Compound, Theory, Remark, n-type SBH [eV], p-type SBH [eV]
Zn deposited on Ga2AsSb(001), r2SCAN with HSE06 band edges, this method failed a lab check: a barrier's change between two contacts on one III–V crystal; this method failed a lab check: a barrier's change between two nitrides or other such compounds on Si or Ge, 0.364, 0.0478
"CoSi2 on Si(001), with segregated B", r2SCAN with HSE06 band edges, this method failed a lab check: a barrier's change on adding atoms, 0.731, 0.388